First-principles data

Calculations on CsDy2Cu3S5 [Cmcm] with HSE (remark: 4f levels left out) yield a calculated least direct gap of 2.43 eV.
With r2SCAN+rVV10, we obtain for HgAlCl5 [P-1] a mean Bader basin volume (Hg) of 21.4 Å³, a mean Bader basin volume (Al) of 4.6 Å³ and a mean Bader basin volume (Cl) of 32.9 Å³.